| crystal | symmetry | theory | E_f [eV/atom] |
|---|---|---|---|
| MgInAlO4 | P4122 | DFT-r2SCAN | -2.66 |
| AcCmV2O8 | I-4m2 | DFT-r2SCAN | -3.21 |
| ScCoPdGa | F-43m | DFT-r2SCAN | -0.62 |
| V5GaGe2 | I4/mcm | DFT-r2SCAN | -0.40 |